Simulation summary

| Compound | Symmetry | Case | Method | Remark | Result |
|---|---|---|---|---|---|
| intermetallic TiMoCu2 | P4mm, no. 99 | - | DFT-PBEsol | - | DOS within ~0.2 eV of EF 1.052 states/eV per atom; ⟨vF⟩ 2.140 10⁵ m/s |
| iron palladium boride FePd3B2 | Fmm2, no. 42 | same cell size and shape as FeNi3B2 | DFT (LDA) | - | DOS within ~0.2 eV of EF 0.570 states/eV per atom; spin polarization near EF -19.76 %; maximum local spin moment 1.192 μ_B |
| TaSiC2 | P63mc, no. 186 | - | DFT-PBEsol | - | DOS within ~0.2 eV of EF 0.347 states/eV per atom |
| tantalum titanium vanadium carbide Ta2TiVC4 | P2/m, no. 10 | under biaxial strain of +1% in the (001) plane | LDA (VWN) | - | DOS within ~0.2 eV of EF 0.410 states/eV per atom |
| tin rhenium sulfide SnReS4 | P2/m, no. 10 | - | DFT (LDA) | - | DOS within ~0.2 eV of EF 0.625 states/eV per atom |
| zirconium titanium vanadium nitride ZrTiVN3 | P3m1, no. 156 | uniaxial strain ∥ [1-100]: +1.6%, transverse dimensions constant | DFT-PBEsol | - | DOS within ~0.2 eV of EF 0.510 states/eV per atom; strain energy per atom 3.739 meV atom⁻¹; σ (uniaxial, tension positive) 7.539 GPa |
| intermetallic MnNi2Al | Fm-3m, no. 225 | - | DFT-PBE | - | DOS within ~0.2 eV of EF 0.671 states/eV per atom; ⟨vF⟩ 4.241 10⁵ m/s; spin polarization near EF -33.37 %; maximum local spin moment 3.182 μ_B |
| ruthenium cobalt silicide RuCo2Si6 | P-3m1, no. 164 | - | DFT (LDA) | - | DOS within ~0.2 eV of EF 0.336 states/eV per atom |
| ordered Si0.5Ge0.5 | I-4m2, no. 119 | - | DFT-PBEsol | - | DOS within ~0.2 eV of EF 0.362 states/eV per atom; ⟨vF⟩ 13.20 10⁵ m/s |
| strontium cobalt zirconium oxide SrCo2ZrO6 | P4/mmm, no. 123 | - | DFT-PBE | doubtful | DOS within ~0.2 eV of EF 0.438 states/eV per atom |
| CuZnO2 | R-3m | at 12 GPa | PBE+U | - | DOS within ~0.2 eV of EF 0.487 states/eV per atom; ⟨vF⟩ 2.433 10⁵ m/s; spin polarization near EF -100 %; maximum local spin moment 0.560 μ_B |
| ordered NbAs0.5P0.5 | Imm2, no. 44 | under biaxial strain of +0.5% in the (001) plane | DFT-PBEsol | doubtful | DOS within ~0.2 eV of EF 0.183 states/eV per atom |
| molybdenum hafnium phosphide MoHfP2 | P-3m1, no. 164 | +3.6% strain applied along the [11-20] axis | DFT (LDA) | - | DOS within ~0.2 eV of EF 0.413 states/eV per atom; strain energy per atom 11.62 meV atom⁻¹; σ (uniaxial, tension positive) 6.653 GPa |
| ordered Si0.5Ge0.25Sn0.25 | P3m1, no. 156 | -3% strain applied along the [11-20] axis | DFT-PBE | - | DOS within ~0.2 eV of EF 0.077 states/eV per atom |
| Ba2PbGeO6 | P4/mmm, no. 123 | same cell size and shape as Ba2PbSnO6 | DFT-PBEsol | - | DOS within ~0.2 eV of EF 0.410 states/eV per atom |
| LaFe3Pb2 | P6/mmm | at 3 GPa | PW91 | - | DOS within ~0.2 eV of EF 1.090 states/eV per atom; spin polarization near EF -19.39 %; maximum local spin moment 2.193 μ_B |
| anti-CdI2-type Ti2O | - | under biaxial strain of -3% in the (0001) plane | DFT-PBEsol | - | DOS within ~0.2 eV of EF 0.378 states/eV per atom |
| intermetallic Mn6SnBi | P-6m2, no. 187 | under biaxial strain of -3% in the (11-20) plane | DFT-PBEsol | doubtful | DOS within ~0.2 eV of EF 0.863 states/eV per atom; spin polarization near EF 14.80 % |
| intermetallic AlNi | R-3m, no. 166 | under biaxial strain of +3% in the (0001) plane | DFT-r2SCAN | - | DOS within ~0.2 eV of EF 0.360 states/eV per atom; ⟨vF⟩ 6.988 10⁵ m/s; strain energy per atom 18.85 meV atom⁻¹; half-trace of the in-plane stress tensor (compression negative) 7.978 GPa |
| intermetallic ThZn2 | P6/mmm, no. 191 | strained +1.2% in shear between [1-100] and [11-20] | DFT-r2SCAN | - | DOS within ~0.2 eV of EF 1.052 states/eV per atom; strain energy per atom 0.522 meV atom⁻¹; shear stress 0.640 GPa |
| titanium molybdenum nitride Ti4MoN5 | C2/m, no. 12 | under biaxial strain of -3% in the (001) plane | SCAN | - | DOS within ~0.2 eV of EF 0.336 states/eV per atom |
| InVS2Se2 | P3m1, no. 156 | same cell size and shape as BiVS2Se2 | r2SCAN+rVV10 | - | DOS within ~0.2 eV of EF 0.399 states/eV per atom; spin polarization near EF 23.44 %; maximum local spin moment 1.044 μ_B |
| TiOH2 | P4/mmm, no. 123 | - | DFT (LDA) | - | DOS within ~0.2 eV of EF 0.050 states/eV per atom |
| ordered CuS0.5Se0.5 | P-6m2, no. 187 | - | DFT-r2SCAN | - | DOS within ~0.2 eV of EF 0.721 states/eV per atom; ⟨vF⟩ 4.351 10⁵ m/s |